Simulation summary

Cu3Mo2O8(OH)2 (P-1, #2) was studied in r2SCAN+U (remark: the magnetic order is undecided), where its net magnetization equals 0.18 μ_B/atom.